DFT results

rhombohedral CdSnGe₂O₆ in No. 146 was studied in hybrid DFT (HSE06) (remark: doubtful: it includes the strain energy of another functional's geometry), where its heat of formation equals -1.43 eV/atom.